We ran HSE06 on r²SCAN geometries on a Zn atom (bonded to 4 O; 3.90 Å from the defect) at an O vacancy (charge 0; the missing O was bonded to 1 In and 3 Zn; nearest metals Zn at 1.8 Å, Zn at 1.8 Å, Zn at 1.8 Å, In at 2.2 Å and Zn at 3.1 Å) in amorphous In-Zn oxide (In:Zn = 1:3) (remark: such values missed their lab check; a learned potential made the glass; includes a lasting rearrangement of the glass) and found that its quadrupole coupling C_Q of ⁶⁷Zn is -19.9 MHz. We ran transition-state theory on optB88-vdW//r²SCAN+rVV10 on methoxo(methyl)bis(methylcyclopentadienyl)hafnium adsorbed on a full inhibitor layer of acetylacetone (enol) (bound by Hacac → C5H7O2* + ½ H2; 2.5 per nm²) on bare Ru(0001) surface (1.57 nm² supercell) (remark: not checked against measurements; with estimated vibrations) and found that its Arrhenius activation energy of molecular desorption (250 °C) is 1.09 eV, its log10 of the rate constant of molecular desorption in s⁻¹ (150 °C) is 5.7, its log10 of the rate constant of molecular desorption in s⁻¹ (250 °C) is 8.2 and its log10 of the rate constant of molecular desorption in s⁻¹ (350 °C) is 9.9.